DFT results

## AlCuNi (I4mm, No. 107)
PET-OMat-S (machine-learned potential) results
volume: 12.1 Å³ per atom

## Ga4P2SbAs (Cm, No. 8), +2.4% equibiaxial strain in (001)
PET-OMAD-S (machine-learned potential) results
volume: 23.3 Å³ per atom